Task: estimate the G0W0@r²SCAN (with r²SCAN's spin-orbit coupling added) result for AlNaPo<sub>2</sub> [I4/mcm].
Answer: calculated direct QP gap (G₀W₀+SOC) 1.42 eV and lowest direct bandgap relative to the fundamental bandgap (one-shot GW with spin-orbit interaction) 0.00 eV